Computed values

When SnPdSe2 [R-3m, rhombohedral] is calculated with SG4 (remark: without LO-TO splitting), the maximum zone-center phonon frequency (no LO-TO splitting) is 155 cm^-1. We ran PBEsol on Bi2Ga2AlSb5 [R3m] (remark: without LO-TO splitting) and found that its maximum zone-center phonon frequency (no LO-TO splitting) is 307 cm^-1. We ran HSE06 on NbHfZrN3 [P3m1, trigonal] ((0001)-plane biaxial strain: -2.25%) (remark: without LO-TO splitting) and found that its maximum zone-center phonon frequency (no LO-TO splitting) is 569 cm^-1. We ran PBEsol on MoKCs2F6 [Fm-3m, cubic] (remark: without LO-TO splitting) and found that its maximum zone-center phonon frequency (no LO-TO splitting) is 524 cm^-1. We ran HSE06 on AlGa3N2Sb2 [Cmm2, orthorhombic] (remark: without LO-TO splitting) and found that its maximum zone-center phonon frequency (no LO-TO splitting) is 675 cm^-1. We ran PET-OMAD-S (machine-learned potential) on Ni3Mo [Pm-3n, cubic] (remark: without LO-TO splitting) and found that its maximum zone-center phonon frequency (no LO-TO splitting) is 402 cm^-1. When ZrNiF6 [Fm-3m, cubic] is calculated with PET-OMat-S (machine-learned potential) (remark: without LO-TO splitting), the maximum zone-center phonon frequency (no LO-TO splitting) is 656 cm^-1. We ran PBEsol on SnLa2Se4 [C2/m, monoclinic] (remark: without LO-TO splitting) and found that its maximum zone-center phonon frequency (no LO-TO splitting) is 173 cm^-1.